Computed values

formula & system & method & remark & result \\
\hline
t-phase Hf₀.₅Zr₀.₅O₂ (space group P42/nmc) with 3.12 cation% Sr and 6.25 cation% Ta & fully relaxed, single Zr₁₅Hf₁₄Ta₂SrO₆₄ SQS & HSE & not checked against measurements; the tetragonal cell is distorted, and is tetragonal only on average & mean optical permittivity 4.60 \\
the reaction Hf(N(CH3)2)3(NH)* → Hf(N(CH3)2)3* + NH* on Hf/N-terminated HfN(100) & - & harmonic transition-state theory on rev-vdW-DF2 & this method missed its lab check on barriers & log10 of the forward rate constant in s⁻¹ (200 °C) -9.9; log10 of the forward rate constant in s⁻¹ (300 °C) -6.0; log10 of the forward rate constant in s⁻¹ (400 °C) -3.3; log10 of the backward rate constant in s⁻¹ (300 °C, per site at unit coverages) 10.2 \\
a-In-Ga-O (cation ratio In:Ga = 1:5) & O atom (bonded to 3 Ga; 2.69 Å from the defect) at an O vacancy holding one H (charge +1; as H on metal; the missing O was bonded to 4 Ga; nearest metals Ga at 1.9 Å, Ga at 2.2 Å, Ga at 2.3 Å, Ga at 2.5 Å and Ga at 3.3 Å) & HSE06 on r2SCAN geometries & such values missed their lab check; a learned potential made the glass & quadrupole coupling C_Q of ¹⁷O 6.51 MHz \\
Zn₂SnO₄ (P₄₁₂₂) with a 3.12% Ti fraction on the Zn sublattice (7.7×10²⁰ cm⁻³) & neutral dopant in a periodic supercell, site coordinated by 6 O, undoped r2SCAN lattice parameters, without SOC & r²SCAN & the same calculation in HSE06 missed its lab check & theoretical change in the band gap (undoped host with as many electrons in jellium) -0.010 eV; rise of the absorption edge (undoped host with as many electrons in jellium) 0.955 eV; optical effective mass (undoped host with as many electrons in jellium) 0.398 m_e; unscreened plasma energy (undoped host with as many electrons in jellium) 1.63 eV \\
CH2 adsorbed on Mo(110) precovered with 2.3 acac per nm² & 1.75 nm² cell, acac: acetylacetonate & RPBE//rev-vdW-DF2 & the same calculation in rev-vdW-DF2 missed its lab check on clean surfaces; the layer rearranges into a lower form than its reference; the clean surface's cell may differ in width & change in adsorption energy from the clean surface (positive if weaker) 0.32 eV \\
a-Ga-Zn-O (cation ratio Ga:Zn = 1:2) & O atom (bonded to 1 Ga and 2 Zn; 3.15 Å from the defect) at interstitial H (charge -1; as a hydroxyl; nearest metals Ga at 2.5 Å, Zn at 2.6 Å, Zn at 2.7 Å, Zn at 2.8 Å and Ga at 2.8 Å) & r²SCAN & such values missed their lab check; a learned potential made the glass; metals trap two of the electrons, and in HSE06 such forms are almost never as stable as charge +1 & quadrupole coupling C_Q of ¹⁷O 4.30 MHz; field-gradient asymmetry η 0.61 \\
otherwise H-covered Si(110) & band of the Si-H stretch of SiH bonded to Ge and two Si (one mode per cell) at the reacting site after the step AsH3(g) → AsH2* + H* (at two bonded surface atoms (bare Ge and bare Ge)), 1.3 nm² cell & GGA-PBEsol & not checked against measurements; the product may have lower forms; rough, from few k-points & infrared intensity (per cell, summed over both in-plane directions) 85 km/mol \\
Mg substitution for Si at the (114)[11̄0] symmetric tilt GB in C11b-type WSi₂ & 1 solute atom per 0.82 nm² & GGA-PBEsol & not checked against measurements & Rice-Wang change in the work of separation per solute atom (negative if embrittling) (solute at its most stable site on either fracture surface) -0.98 eV \\